{"compound": "Sc3Rh4Ga", "space_group": "#166", "system": "platinum substitutional on rhodium (8-fold site), 1 out of 16", "method": "SevenNet-0 (machine-learned potential)", "substitution energy [eV]": -0.11}
{"compound": "Sr8Pd5Au", "space_group": "I-4", "method": "PET-MAD-S 1.6 (machine-learned potential)", "shear modulus (Hill average) [GPa]": 14.93, "Young's modulus (Hill average) [GPa]": 39.29, "elastic constant C11 [GPa]": 68.07, "elastic constant C12 [GPa]": 19.55, "elastic constant C13 [GPa]": 19.36, "elastic constant C33 [GPa]": 67.34}
{"compound": "(100)-oriented ordered Rb0.5Li0.5Br surface", "space_group": "#71", "system": "8.5-Å-thick slab", "method": "vdW-DF3-opt2", "ionization energy [eV]": 6.21}
{"compound": "Nb2IrAl3", "space_group": "#194", "method": "GGA-PBEsol", "volume [Å³/atom]": 15.3}
{"compound": "chromium(III) oxychloride", "space_group": "#59", "system": "ultrathin sheet, layer number N = 1", "method": "r²SCAN+rVV10", "energy of formation [eV/atom]": -2.01}
{"compound": "Rh3Bi2S2", "space_group": "#166", "system": "neutral rhodium vacancy, 28-atom cell, chemical potentials of the pure elements", "method": "WC", "remark": "doubtful: it includes the strain energy of another functional's geometry", "defect formation energy [eV]": 0.33}
{"compound": "NbMoSi2C4", "space_group": "#156", "method": "PBEsol+DMFT", "largest lasting moment of a d shell in the paramagnet [μB]": 0.207, "largest instantaneous moment of a d shell [μB]": 1.762}
{"compound": "(110)-oriented Ti3Co2 surface", "space_group": "#123", "system": "8.3-Å-thick slab", "method": "GGA-PBEsol", "surface energy [J/m2]": 1.97}
{"compound": "NbSe2I2", "system": "neutral selenium vacancy (site 1 of 2) in a sheet, 30-atom host supercell", "method": "HSE12", "calculated widest gap near the Fermi level [eV]": 2.419, "calculated gap between filled and empty levels [eV]": 2.419}
{"compound": "Sc2Co2Zn", "space_group": "Immm", "system": "(100) surface, 7.9 Å film", "method": "MGGAC", "density of states within about 0.2 eV of the Fermi level [states/eV per atom]": 0.765}
{"compound": "Nb8W", "space_group": "I4/mmm", "method": "HSE06 hybrid DFT", "calculated band gap [eV]": 0.00}
{"compound": "NbWRuCo5", "space_group": "Pmm2", "system": "neutral W-on-Ru antisite, 32-atom cell", "method": "HSE12s", "density of states within about 0.4 eV of the Fermi level [states/eV per atom]": 0.370}
{"compound": "Ir2RhAl3", "space_group": "#123", "method": "GGA-PBEsol", "density of states within about 0.4 eV of the Fermi level [states/eV per atom]": 0.300}
{"compound": "Mo2CrMn3", "space_group": "#166", "system": "neutral molybdenum-on-manganese antisite defect, 24-atom host supercell", "method": "GGA-PBEsol", "density of states within about 0.4 eV of the Fermi level [states/eV per atom]": 1.291}
{"compound": "(100)-oriented Ag2SnTe3 surface", "space_group": "#36", "system": "6.7-Å-thick slab", "method": "HSE06 hybrid DFT", "electron affinity [eV]": 4.15}
{"compound": "famatinite-type Cu3AsSe4", "system": "niobium substitutional on copper (site 2 of 2), 1 out of 15", "method": "PET-OMat-S (machine-learned potential)", "substitution energy [eV]": -0.64}
{"compound": "Sr2Ag2PBi", "space_group": "P3m1", "system": "(11-20) surface, 6.9 Å film", "method": "N12", "remark": "doubtful: it includes the strain energy of another functional's geometry", "surface energy [J/m2]": 0.45}
{"compound": "(11-20)-oriented MgYAu2Zn2 surface", "space_group": "#164", "system": "6.7-Å-thick slab", "method": "HSE06 hybrid DFT", "calculated band gap [eV]": 0.00}
{"compound": "B1 lead(II) selenide", "method": "EV93", "onset of strong absorption (10 per μm) [eV]": 1.735, "reflectance at 589 nm [%]": 49.59, "refractive index at 589 nm": 5.462, "extinction coefficient at 589 nm": 1.260, "refractive index at 193 nm": 0.818, "extinction coefficient at 193 nm": 1.296, "observed": "refractive index 4.54 (NaCl-type, at 6000 nm)"}
{"compound": "PdAl2", "space_group": "#225", "method": "r2SCAN meta-GGA", "lattice constant a [Å]": 5.902}
{"compound": "tetragonal scheelite BVO", "method": "r2SCAN meta-GGA", "elastic constant C44 [GPa]": 44.66, "Poisson's ratio (Hill average)": 0.349, "longitudinal speed of sound in a polycrystal [km/s]": 5.371, "transverse speed of sound in a polycrystal [km/s]": 2.587, "elastic Debye temperature [K]": 371.0}
{"compound": "Mg7In", "space_group": "#187", "method": "TPSS", "energy of formation [eV/atom]": -0.03}
{"compound": "(001)-oriented Ba2NiO4 surface", "space_group": "#139", "system": "12.9-Å-thick slab", "method": "r2SCAN meta-GGA", "surface energy [J/m2]": 0.34}
{"compound": "(010)-oriented Tl2ZrSe3 surface", "space_group": "#11", "system": "6.0-Å-thick slab", "method": "GGA-PBEsol", "electron affinity [eV]": 4.18}